Computed values

## diffusion of the Si vacancy along the (113) twin boundary in C54 TiSi2, conventional cell with a the shortest and c the longest edge
r2SCAN meta-GGA results
remark: not checked against measurements
segregation energy from the same defect in bulk TiSi2 (negative if bound): -1.80 eV